First-principles data

compound; symmetry; system; theory; remark; result
amorphous In-Zn oxide (In:Zn = 2:1); -; "O atom (neighbours In at 2.10 Å (which has 3 O), In at 2.10 Å (5 O), In at 2.24 Å (6 O); 2.3 Å from the defect) at an O vacancy (charge 0; the missing O was bonded to 4 In; nearest metals In at 1.4 Å, In at 2.0 Å, In at 2.4 Å, In at 2.8 Å and Zn at 3.7 Å)"; HSE06 on r2SCAN geometries; "such values missed their lab check; a learned potential made the glass"; "C_Q (e²qQ/h) of ¹⁷O 5.56 MHz; quadrupolar asymmetry parameter ηQ 0.35"
pentatitanium trisilicide (Ti5Si3); P63/mcm, #193; bromine interstitial defect, most stable site, Br next to 6 Ti, Br taken from HBr with release of H2; RPBE on rescaled r2SCAN geometries; not checked against measurements; "heat of solution without zero-point correction 0.80 eV; impurity solution energy after r2SCAN zero-point correction 0.82 eV"
YAG (yttrium aluminum garnet); -; chromium interstitial defect; HSE06; "a lower state may be missing; this method missed its lab check on levels"; "0–0 transition energy for hole capture starting from charge state +2 3.19 eV; dFC (hole capture, initial charge state +2) 1.73 eV; mean phonon energy Eph for capture of a hole by the +2 charge state 64 meV; lower bound on the HR factor for hole capture at charge +2 26.9; classical NMP hole-capture barrier (initial charge state +2) 0.31 eV; luminescence band maximum for radiative capture of a hole by the defect with charge +2 1.46 eV"
amorphous TiN with one Ti atom replaced by Be; -; mean over sites; r²SCAN; a learned potential made the glass; "μ(Be) 0 μB; shortest interatomic distance from Be 1.71 angstrom"
fluorinated (111)-oriented slab of bixbyite In2O3 with 3.4 × 10¹⁴ fluorine atoms per cm²; -; reaction In(OH)* + 2 F* → In vacancy + InF2(OH)(g) at a top In atom (originally bonded to 3 O and 3 F), 1.78 nm² cell; HSE06-D3(BJ)//r2SCAN+rVV10; not checked against measurements; E_des(etch product) 6.29 eV
gas-phase reaction Ru(C2H5)Cp(CO)2 + Si(CH3)(OSiH3)3 → Ru(C2H5)(CH3)(CO)2 + Si(OSiH3)3(cyclo[CHCHCHCHCH]); -; "second reactant: a molecular model of a methyl; surface modeled: a low-k organosilicate"; ωB97M-V//ωB97X-D3(BJ) (ωB97X-V for some structures); not checked against measurements; "heat of reaction ΔH at 298 K 239.0 kJ mol⁻¹; ΔG_rxn (100 °C, 1 bar) 233.2 kJ mol⁻¹; ΔG_rxn (200 °C, 1 bar) 231.5 kJ mol⁻¹; ΔG_rxn (300 °C, 1 bar) 229.7 kJ mol⁻¹; ΔG_rxn (400 °C, 1 bar) 227.9 kJ mol⁻¹"
bare Ag(111); -; ordered monolayer of the phosphonic acid C11H26NO3P (R-PO(OH)2 → RPO3H* + ½ H2, R = 11-aminoundecyl), 4.63 molecules per nm², 1 per cell; r2SCAN+rVV10 on rev-vdW-DF2 geometries; not checked against measurements; "reaction energy per molecule relative to the uncoated surface and gas-phase molecules (negative = favorable) -2.33 eV; substrate workfunction (WF) before SAM deposition 4.53 eV"
α-cristobalite SiO2(101) with 4.9 single silanols per nm²; -; band of the O-H stretch of weakly hydrogen-bonded OH bonded to Si (one mode per cell) at the reacting site after the step O-H* + SiH2I2 → O-SiH2I* + HI, 1.6 nm² cell; PBEsol; "not checked against measurements; the product may have lower forms"; IR band intensity per simulation cell (electric field along the surface normal) 180 km/mol
zinc-blende GaSb; F-43m; O on Sb's site, net spin 1 μB at charge 0 and 0 μB at charge -1, in a metastable form at charge -1; r²SCAN; "one charge is never the lowest (negative U); such energies were too low in their lab check"; "vertical optical ionization energy, electron to the conduction band, initial charge state -1 0.34 eV; Eem for hole capture at q = -1 (vertical, if radiative) 0.08 eV"
gaseous La(NH2)(NMe2)2; -; name: amidobis(dimethylamido)lanthanum; binary-encounter-Bethe (BEB) theory on G0W0 levels//ωB97X-D3(BJ); not checked against measurements; "maximum total electron-impact ionization cross section 27.8 Å²; electron energy at which the ionization cross section peaks 70 eV"
ordered Mg0.5Zn0.5O; Pmc21, #26; platinum dopant on a zinc site, an ordered alloy; G0W0 from r2SCAN + r2SCAN relaxation energies; "spin-orbit coupling matters here, and is left out; less sure for a partly filled d or f shell; a charge may not be stable; the host's gap may be too narrow; not converged with the cell's size; not checked against measurements"; (2-/-) defect level above the top of the valence band 4.26 eV
reaction Rh(CH2CHCHCH2)(Cp)* → Rh(CH2CHCHCH)(Cp)* + H* on Rh(111) precovered with 1.9 (Cp) per nm²; -; 1.57 nm² cell; harmonic transition-state theory on optB88-vdW//rev-vdW-DF2; "the same calculation in rev-vdW-DF2 missed its lab check on clean surfaces' barriers; an adsorbate's ring lies on the surface, and has nearly left its metal; an adsorbed state may be short-lived; may be too fast, as any rise to the separated fragments isn't counted"; "log10(k1/s⁻¹), forward step, T = 200 °C 6.4; log10(k1/s⁻¹), forward step, T = 300 °C 7.6; log10(k1/s⁻¹), forward step, T = 400 °C 8.4"
hydroxylated m-HfO2(-111) with 2.3 terminal and 2.3 bridging OH groups per nm²; -; "band of the torsion of OH bonded to Hf (mixed with the Hf-O stretch of OH bonded to Hf; motion of the slab's own bonds; 2 modes per cell) at the reacting site before the step O-H* + MoF6 → O-MoF5* + HF, 1.3 nm² cell"; r2SCAN+rVV10; "such values missed their lab check in r2SCAN+rVV10; other bonds also changed, which the equation doesn't show; less sure, as it couples to atoms that were held"; "lower end of the band's harmonic frequency range 534 1/cm; upper end of the band's harmonic frequency range 540 1/cm"
hydroxylated (0001) surface of α-Al2O3 at a bridging OH coverage of 15.3 nm⁻²; -; band of the O-H stretch of hydrogen-bonded OH bonded to two Al and Hf (2 modes per cell) at the reacting site before the step O-H* + O-Hf(OH)3* → (O)2Hf(OH)2* + H2O (earlier: HfCl4 binds at O-H and loses Cl as HCl, then H2O replaces the grafted group's Cl with OH, releasing HCl (three times)), 1.4 nm² cell; r2SCAN+rVV10; "such values missed their lab check in r2SCAN+rVV10; rough for a hydrogen-bonded group"; Morse-corrected vibrational frequency 3221 1/cm
amorphous In-Zn oxide (In:Zn = 1:3); -; "In atom (bonded to 5 O; 3.65 Å from the defect) at an O vacancy (charge +2; the missing O was bonded to 1 In and 4 Zn; nearest metals Zn at 2.0 Å, Zn at 2.1 Å, Zn at 2.3 Å, In at 2.4 Å and Zn at 3.0 Å)"; LAK on r2SCAN geometries; "such values missed their lab check, which had only other elements; a learned potential made the glass; includes a lasting rearrangement of the glass; the sign means little, as η is near 1"; ¹¹⁵In C_Q 126 MHz
amorphous oxide of Ga and Zn in the atomic ratio 1:1; -; "O atom (bonded to 2 Ga and 1 Zn; 3.45 Å from the defect) at an O vacancy (charge 0; the missing O was bonded to 3 Ga; nearest metals Ga at 1.6 Å, Ga at 1.7 Å, Ga at 2.4 Å, Zn at 3.0 Å and Zn at 3.4 Å)"; HSE06 on r2SCAN geometries; "such values missed their lab check; a learned potential made the glass"; C_Q (e²qQ/h) of ¹⁷O 5.01 MHz
conversion of adsorbed CH3CH(CH3)OH to adsorbed CH3C(CH3)OH plus adsorbed hydrogen on Ru(0001) covered beforehand by 1.3 COD per nm²; -; 1.59 nm² cell, cod: 1,5-cyclooctadiene; RPBE//rev-vdW-DF2; the clean surface's cell may differ in width; difference in gas-referenced transition-state energy between the covered and clean surfaces (covered − clean) 0.19 eV
aluminum nitride (AlN); -; titanium dopant on an aluminum site neighboring a germanium dopant on an aluminum site, charge +1, spin 1/2, about Cs symmetry, nucleus: Al with 4 N at 1.87 to 1.90 Å, 3.16 Å from the atom with the most spin, mean of 2 alike; PBEsol on HSE06 geometries; -; "²⁷Al CQ 2.03 MHz; net unpaired spin inside the atomic Voronoi polyhedron 0.004 electrons"
magnesia (MgO); -; nitrogen dopant on an oxygen site neighboring a nitrogen dopant on an oxygen site, charge +3, C2v symmetry, local vibrational mode: the highest of 2, mainly a stretch of N-N; r²SCAN; its lab check passed, but had no case like this; "harmonic vibrational wavenumber 1836 1/cm; harmonic LVM frequency (defect nitrogen pair as ¹⁵N¹⁵N instead of ¹⁴N¹⁴N) 1774 1/cm"
amorphous Si3N4 with 4.3 NH2 and 4.3 NH per nm²; -; etch step (*N)3Si(OH) + H2O(g) → (*N)2Si(OH)2 + *NH (H2O breaking the Si-N back bond), at the Si that starts bonded to O at 1.65, N at 1.73, N at 1.78 and N at 1.79 Å, whose 1.79 Å bond breaks, 1.16 nm² cell; transition-state theory on r2SCAN+rVV10; "this method missed its lab check on barriers; its edge-sharing tetrahedra may be unusually reactive; one patch of a glass that a learned potential made; one site of one small amorphous model; the surface is metastable, as it has a lower form"; "log₁₀ of the barrier-crossing rate (s⁻¹ per free site) from the gas phase at 250 °C and 1 Torr -0.5; log₁₀ of the barrier-crossing rate (s⁻¹ per free site) from the gas phase at 600 °C and 1 Torr 0.1; log₁₀ of the surface reaction rate constant k (s⁻¹) from the adsorbed state at 25 °C -3.5; log₁₀ of the surface reaction rate constant k (s⁻¹) from the adsorbed state at 250 °C 3.3; log₁₀ of the surface reaction rate constant k (s⁻¹) from the adsorbed state at 600 °C 6.9"
near-interface Ga dangling bond with three N back-bonds at Al2SiO5/GaN(0001); -; 0.9 Å into the GaN from interface 1, the Ga face, (0001), of GaN against Al2SiO5, total charge 0, reaction: Ga-H → bare Ga + H on a nearby anion; HSE06; "one path at one site in one model; not checked against measurements"; activation barrier in the forward direction 2.08 eV
4H-SiC; P63mc; Mo on Si's site, 4H polytype, charge +1, spin 1/2, on the quasi-cubic site of Si, about Cs symmetry; DD-PBE0 on HSE06 geometries; -; "total spin population on the C atoms 0.10 electrons; total spin population on the Mo atoms 0.76 electrons; total spin population on the Si atoms 0.14 electrons"
silicon (Si); -; chlorine interstitial defect neighboring substitutional germanium, net spin 0 μB at charge +1 and 1 μB at charge 0; HSE06; "the pair isn't bound at some charges; depends on the cell's size; such values missed their lab check"; emission FWHM at 0 K for hole capture in charge state 0 0.15 eV
Ge(100)-(2×1), with one H on each dimer atom; -; etch step (*Ge)2(*GeH)Ge• + FNO(g) → (*Ge)2(*GeH)GeF + NO(g) (the dangling bond taking F from FNO), 1.28 nm² cell; RPBE//r2SCAN+rVV10; not checked against measurements; "overall reaction energy (isolated reactants to isolated products) -1.59 eV; ΔE (separated reactants → adsorbed products) -1.46 eV; desorption energy E_des of the volatile product -0.13 eV"